formula	symmetry	case	functional	remark	γ_surf [J m-2]
Co4CuGa5	P4/mmm	(110) face, 8.0 Å slab	DFT (PBEsol)	-	1.53
Y4ScSb5	I4/m	(100) face, 9.6 Å slab	DFT (PBEsol)	-	0.88
La3Al2Sn2	Immm	(100) surface, 6.6 Å film	MACE-MPA-0 (machine-learned potential)	-	0.84
LaCuCoP2	I-4m2	(100) surface, 7.9 Å film	DFT (LDA)	doubtful: it includes the strain energy of another functional's geometry	1.37